Computed values

When Al₃SiCN₃ in Pmn2₁ is calculated with HSE06, the calculated lowest direct bandgap is 4.76 eV.